DFT results

compound; symmetry; theory; result
ZnCo(HPO3)2·5H2O; No. 2; r2SCAN+U; enthalpy of formation -1.4 eV atom⁻¹
MgAlF5; C2/c; r2SCAN; "m_h* normal to the bc plane 2.6 m₀; hole effective mass along [010] 3.8 m₀; hole effective mass along the c axis 12 m₀"
intermetallic V3Al; No. 123; r2SCAN; "EFG tensor eigenvalue V_zz for Al 1.17 ×10²¹ V/m²; η_Q(Al) 0.00; unsigned quadrupole coupling constant (QCC) of Al 4.16 MHz; max. NQR freq. (Al) 1.25 MHz"
intermetallic La4Ni3Ga; No. 25; r2SCAN; "G-modulus 10.3 GPa; elastic modulus 28.8 GPa; negative ratio of transverse to axial strain 0.40; D_calc 6.87 g/cc; K 48.2 GPa; Ranganathan–Ostoja-Starzewski anisotropy index 4.1"
InSSeY; No. 160; r2SCAN+rVV10; "hole effective mass m_h* in the (001) plane 0.60 m₀; hole effective mass along the c axis 0.18 m₀"
cesium gallium telluride CsGaTe2; No. 15; r2SCAN+rVV10; "G-modulus 8.9 GPa; elastic modulus 23.4 GPa; negative ratio of transverse to axial strain 0.32; D_calc 4.88 g/cc; K 21.3 GPa; Ranganathan–Ostoja-Starzewski anisotropy index 1.4"
Ba4O8SbTl; No. 65; r2SCAN; enthalpy of formation -2.4 eV atom⁻¹
LiFeGaF6; P42nm; r2SCAN+U; "closest Ga–F contact distance 1.88 angstrom; closest Li–F contact distance 2.00 angstrom; closest Fe–F contact distance 2.02 angstrom"
RbMnAs; P4/nmm; GW (G0W0 from r2SCAN); theoretical energy band gap 1.4 eV
tungsten rhodium antimonide WRh6Sb; No. 123; r2SCAN; "Sb 5p PDOS per atom integrated over occupied states 3.1; centroid of the occupied Sb 5p PDOS (E_F = 0) -5.14 eV"
intermetallic Dy5Ga3; No. 140; r2SCAN; "resistivity × MFP, worst axis 51.6 ×10⁻¹⁶ Ω m²; current spin polarization -13 %"
cesium thallium iron iodide CsTlFe2I8; No. 147; r2SCAN+U+rVV10; magnetic moment 0.0 Bohr magnetons per atom
gadolinium tin oxide Gd8Sn3O8; No. 12; HSE06; theoretical energy band gap 0.0 eV
La2O13P4; No. 15; r2SCAN shifted to the HSE06 gap; "refractive index at 589 nm normal to the bc plane 1.61; index of refraction along b at a wavelength of 589 nm 1.62; refractive index at 589 nm for light polarized along c 1.64"
PrSCl; P21/c; r2SCAN+rVV10; average volume per atom 28 Å3/atom
Zr3VFe4; P4/mmm; r2SCAN; bulk modulus B 108 GPa
intermetallic Pr5Ni6In11; No. 65; r2SCAN; enthalpy of formation -0.5 eV atom⁻¹
scandium zirconium nitride ScZr4N; No. 15; r2SCAN; "Sc 3d PDOS per atom integrated over occupied states 1.7; centroid of the occupied Sc 3d PDOS (E_F = 0) -0.89 eV; Zr 4d PDOS per atom integrated over occupied states 2.9; centroid of the occupied Zr 4d PDOS (E_F = 0) -1.47 eV; N 2p PDOS per atom integrated over occupied states 4.1; centroid of the occupied N 2p PDOS (E_F = 0) -4.75 eV"
Sr2PdO4; Pbam; r2SCAN; "EFG tensor eigenvalue V_zz for Sr -11.5 ×10²¹ V/m²; η_Q(Sr) 0.59; unsigned quadrupole coupling constant (QCC) of Sr 84.7 MHz; max. NQR freq. (Sr) 13.7 MHz"
potassium lithium platinum oxide K3LiPtO4; No. 15; r2SCAN; "average QTAIM charge of K 0.83 e; average QTAIM charge of Li 0.88 e; average QTAIM charge of Pt 1.18 e; average QTAIM charge of O -1.14 e"
tantalum telluride Ta2Te; No. 12; r2SCAN; theoretical energy band gap 0.0 eV
intermetallic Mg2Pt2In; No. 127; r2SCAN; enthalpy of formation -0.7 eV atom⁻¹
magnesium mercury selenide MgHgSe2; No. 11; r2SCAN+rVV10; "m_h at 6° to the (100) plane normal 0.16 m₀; hole effective mass at 6° from the c axis 1.5 m₀; hole effective mass along [010] 11 m₀"
C15H19CuN3O2; No. 2; r2SCAN+rVV10; "electron DOS mass m_de 18 m₀; N_c at 300 K 1.9e+21 cm^-3; CB1–CB2 separation within the CBM spin channel 0.29 eV; hole DOS mass m_dh 20 m₀; effective density of states in the valence band at 300 K 2.3e+21 cm^-3; separation of the two highest valence bands in the VBM spin channel 0.77 eV"
C16H22O14P4Pr2; No. 2; r2SCAN+rVV10; "Bader volume averaged over Pr sites 17.1 Å^3; Bader volume averaged over H sites 5.0 Å^3; Bader volume averaged over C sites 10.5 Å^3; Bader volume averaged over P sites 3.5 Å^3; Bader volume averaged over O sites 17.3 Å^3"
intermetallic SrPdTl2; No. 63; r2SCAN; "unscreened Drude plasma frequency ħω_p 4.50 eV; minimum unscreened plasma energy over polarizations 4.02 eV; lowest bulk plasmon energy 10.61 eV; plasmonic figure of merit −ε′/ε″ at 633 nm 0.18; solar absorptance of an opaque sample 37 %; T_vis of a 10 nm film 28 %"
Fe2NiO24P6Ti3; No. 1; r2SCAN+U; "P 3p PDOS per atom integrated over occupied states 1.0; centre of gravity of the occupied P 3p states with respect to the top of the valence band -6.50 eV; O 2p PDOS per atom integrated over occupied states 5.0; centre of gravity of the occupied O 2p states with respect to the top of the valence band -4.29 eV"
rubidium manganese plutonium bromide RbMnPuBr6; No. 163; r2SCAN+U; "average QTAIM charge of Rb 0.88 e; average QTAIM charge of Mn 1.37 e; average QTAIM charge of Pu 1.96 e; average QTAIM charge of Br -0.70 e"
MgInSb; Pnma; r2SCAN+rVV10; "band gap pressure coefficient 14.3 meV/GPa; theoretical slope of E_g versus the natural logarithm of volume -0.52 eV; theoretical dE_g^dir/d ln V 0.20 eV; K 36.5 GPa"
Cl9Na2O2Pr4; No. 11; r2SCAN; "EFG tensor eigenvalue V_zz for Na 0.56 ×10²¹ V/m²; η_Q(Na) 0.62; unsigned quadrupole coupling constant (QCC) of Na 1.40 MHz; max. NQR freq. (Na) 0.742 MHz; EFG tensor eigenvalue V_zz for O 0.58 ×10²¹ V/m²; η_Q(O) 0.70"
AsPtTe4; No. 12; r2SCAN+rVV10; "R at λ = 450 nm 70 %; R at λ = 550 nm 70 %; R at λ = 633 nm 72 %; R at λ = 650 nm 73 %"
scandium rhodium zinc boride Sc2Rh5ZnB2; No. 127; r2SCAN; "absorption cross section per unit volume of a small sphere in water from 400 to 700 nm 14 μm²/μm³; absorption cross section per unit volume of a small sphere in water from 700 to 1350 nm 5.3 μm²/μm³"